## Ga3InP2As2 (Cm, no. 8), (010) slab, 4.0 Å thick film
r2SCAN results
mean nearest-neighbour distance: 2.349 Å
height difference between the highest and lowest nuclei in the film: 2.737 Å
shortest interatomic distance: 2.283 Å

## SrFeN2 (P21/c), (110) surface, 8.8 Å film
PBEsol results
surface energy σ: 0.96 J/m2